Simulation summary

attack by the O atom of aqueous NH2OH on In2O3 (modeled by the In(OH)2(H2O)-OIn(OH)2(H2O) cluster) with rupture of the In–O bond, 3 additional explicit waters, etchant concentration 1 mol/L, via initial coordination of the entering group to the metal | PBE0-D3(BJ)/SMD//B3LYP-D4 (remark: this method missed its lab check; includes the metal's uptake of water; the metal may hold too few waters; forms with a further bridge, which can be much lower, were left out) | complexation free energy at 25 °C (reactant complex minus separated reactants) -25.2 kJ/mol | ΔG_TS1 relative to the sum of the isolated reactants (In–O bond making, T = 25 °C) -5.4 kJ/mol | free-energy difference at 25 °C (first intermediate, with the bond intact and a non-water entering group attached to the metal, minus separated reactants) -21.9 kJ/mol | G_rel of intermediate 2 after coordination of a new non-water ligand to the metal and before bond cleavage (25 °C, reference: separated reactants) -34.0 kJ/mol | free energy of the third transition state (In-O bond breaking) with respect to the isolated reactants at 25 °C -6.7 kJ/mol | ΔG of the product complex vs. separated reactants (25 °C) -16.2 kJ/mol
wet-etch step in which aqueous HF2⁻ breaks the Si-H bond of SiGe (modeled as the cluster SiH(GeH3)2-H), 3 additional explicit water molecules, 1 M etchant, associative mechanism | r2SCAN-D4/SMD//B3LYP-D4 (remark: this method missed its lab check) | complexation free energy at 25 °C (reactant complex minus separated reactants) 30.0 kJ/mol | ΔG_TS1 relative to the sum of the isolated reactants (Si–F bond making, T = 25 °C) 57.8 kJ/mol | ΔG(INT) vs. separated reactants (adduct, 25 °C) 54.8 kJ/mol | Gibbs free energy of TS2 (Si–H bond cleavage with H transfer) relative to the separated reactants at 25 °C 69.5 kJ/mol | ΔG of the product complex vs. separated reactants (25 °C) -40.8 kJ/mol
HO2⁻-induced Si–O scission in SiF3-OSiH3 (a cluster mimicking SiO2) in aqueous medium via a pathway that preserves the reagent's O–O bond, 3 additional explicit water molecules, 1 M etchant, associative mechanism | PBE0-D3(BJ)/SMD//B3LYP-D4 (remark: this method missed its lab check) | complexation free energy at 25 °C (reactant complex minus separated reactants) 24.4 kJ/mol | Gibbs free energy of the first intermediate (adduct) relative to the separated reactants at 25 °C -52.0 kJ/mol | Gibbs energy of the Si–O bond-forming transition state (TS2) at 25 °C measured from the reactants at infinite separation -28.1 kJ/mol | ΔG(separated reactants → adduct Int2) at 25 °C -36.0 kJ/mol | free energy of the third transition state (3 hydrogen transfers) relative to the isolated reactants at 25 °C -14.3 kJ/mol | ΔG(separated reactants → adduct IM3) at 25 °C -37.4 kJ/mol
neutral B–O bond hydrolysis in B(OH)2–OB(OH)2 (B2O3 cluster model) in water, microsolvated by 3 additional waters, in pure water, associative channel | PBE0-D3(BJ)/SMD//B3LYP-D4 (remark: this method missed its lab check) | complexation free energy at 25 °C (reactant complex minus separated reactants) 6.5 kJ/mol | ΔG_TS1 relative to the sum of the isolated reactants (B–O bond making, T = 25 °C) 41.5 kJ/mol | Gibbs free energy of the first intermediate (adduct) relative to the separated reactants at 25 °C 31.4 kJ/mol | ΔG(separated reactants → adduct Int2) at 25 °C 40.7 kJ/mol | ΔG(separated reactants → adduct IM3) at 25 °C 45.9 kJ/mol | Gibbs free energy of the fourth transition state (B-O bond cleavage) relative to the separated reactants at 25 °C 47.9 kJ/mol
aqueous cleavage of the Si-C bond of Si(OH)3-CH2OH (a cluster model of a low-k film, as made or after a plasma) by OH⁻, 3 additional explicit water molecules, 1 M etchant, associative mechanism | r2SCAN-D4/SMD//B3LYP-D4 (remark: this method missed its lab check) | complexation free energy at 25 °C (reactant complex minus separated reactants) -16.4 kJ/mol | ΔG_TS1 relative to the sum of the isolated reactants (Si–O bond making, T = 25 °C) 32.1 kJ/mol | ΔG(INT) vs. separated reactants (adduct, 25 °C) 6.4 kJ/mol | Gibbs free energy of TS2 (Si–C bond cleavage with H transfer) relative to the separated reactants at 25 °C 100.6 kJ/mol | ΔG of the product complex vs. separated reactants (25 °C) -132.9 kJ/mol
the aqueous cleavage of the Si-Cl bond of SiH(SiH3)2-Cl (a cluster model of silicon after a halogen's etch) by F⁻, 3 further explicit waters, etchant at 1 mol/L, associative path | ωB97M-V/C-PCM//B3LYP-D4 (remark: this method missed its lab check) | complexation free energy at 25 °C (reactant complex minus separated reactants) 37.3 kJ/mol | ΔG(INT) vs. separated reactants (adduct, 25 °C) -41.7 kJ/mol | ΔG of the product complex vs. separated reactants (25 °C) -43.7 kJ/mol
aqueous-phase Si–O cleavage of the borosilicate glass model Si(OH)3–OB(OH)2 by the HF/H3O⁺ combination, 3 extra explicit H2O, [preassociated etchant] = 1 M, associative mechanism | r2SCAN-D4/SMD//B3LYP-D4 (remark: this method missed its lab check) | complexation free energy at 25 °C (reactant complex minus separated reactants) 14.8 kJ/mol | free energy of activation from the separated reactants to the first transition state at 25 °C (Si–F bond formation with 2 hydrogen transfers) 53.3 kJ/mol | ΔG(INT) vs. separated reactants (adduct, 25 °C) 22.3 kJ/mol | ΔG‡ of TS2 (Si–O scission with 2 H transfers, 25 °C) measured from the separated reactants 36.7 kJ/mol | ΔG of the product complex vs. separated reactants (25 °C) 3.4 kJ/mol
cleavage of the Si–H bond in the silicon cluster model Si(SiH3)3–H by NH3 in aqueous solution, direct mechanism with no adduct intermediate, 3 additional explicit waters, etchant concentration 1 mol/L | LC-ωPBE-D3(BJ)/SMD//B3LYP-D4 (remark: this method missed its lab check) | complexation free energy at 25 °C (reactant complex minus separated reactants) 30.6 kJ/mol | G(TS1) − G(separated reactants) for Si-N formation and Si-H cleavage at 25 °C 159.7 kJ/mol | free energy at 25 °C of the bond-cleaved intermediate with a new group on the centre, relative to the isolated reactants 155.4 kJ/mol | ΔG of the product complex vs. separated reactants (25 °C) 25.0 kJ/mol
the aqueous cleavage of the Ge-Ge bond of Ge(GeH3)F2-GeH3 (a cluster model of germanium) by HF, 3 further explicit waters, etchant at 1 mol/L, direct path with no adduct | ωB97M-V/C-PCM//B3LYP-D4 (remark: this method missed its lab check) | complexation free energy at 25 °C (reactant complex minus separated reactants) 35.7 kJ/mol | free energy at 25 °C of the bond-cleaved intermediate with a new group on the centre, relative to the isolated reactants 155.9 kJ/mol | Gibbs energy ΔG at 25 °C of transition state 2 (2 hydrogen transfers) referenced to infinitely separated reactants 167.3 kJ/mol | ΔG of the product complex vs. separated reactants (25 °C) 12.9 kJ/mol
aqueous cleavage of the Ti-N bond of Ti(OH)3-NHTi(OH)3 (a cluster model of the oxidised surface of a nitride of Ti) by water (helped by NH3), hydrolysis reaction, 3 additional explicit waters, etchant concentration 1 mol/L | LC-ωPBE-D3(BJ)/SMD//B3LYP-D4 (remark: this method missed its lab check; includes the metal's uptake of water; the metal may hold too few waters; forms with a further bridge, which can be much lower, were left out) | complexation free energy at 25 °C (reactant complex minus separated reactants) -40.0 kJ/mol | Gibbs energy of the activated complex for titanium–nitrogen bond rupture minus that of the isolated reactants at 25 °C -6.1 kJ/mol | ΔG of the product complex vs. separated reactants (25 °C) -93.9 kJ/mol
F⁻-induced Si–C bond scission in SiF3–CH3 (low-k SiCOH cluster model) in aqueous solution, 1 further explicit water, etchant at 1 mol/L, associative path | PBE0-D3(BJ)/SMD//B3LYP-D4 (remark: this method missed its lab check; with so few waters the separated reactants lie too high, so the etchant seems too reactive) | complexation free energy at 25 °C (reactant complex minus separated reactants) 31.0 kJ/mol | Gibbs free energy of the first intermediate (adduct) relative to the separated reactants at 25 °C -39.9 kJ/mol | ΔG(separated reactants → adduct Int2) at 25 °C 0.6 kJ/mol | Gibbs energy of the third transition state relative to the separated reactants (Si-C breaks and H transfer, 25 °C) 86.2 kJ/mol | ΔG of the product complex vs. separated reactants (25 °C) -132.1 kJ/mol
aqueous silicon–hydrogen bond oxidation in the Si(SiH3)3–H cluster model of Si with H2SO5 as the oxidizer, 3 extra explicit H2O, preassociated etchant at 1 mol/L, concerted oxidation | ωB97M-V/SMD//B3LYP-D4 (remark: this method missed its lab check) | complexation free energy at 25 °C (reactant complex minus separated reactants) 36.9 kJ/mol | ΔG of the product complex vs. separated reactants (25 °C) -393.5 kJ/mol